First-principles data

[HSE06] C₆H₃KN₈O₉ [P1̄, no. 2]: theoretical least direct gap = 3.08 eV, theoretical band gap with spin-orbit coupling = 3.06 eV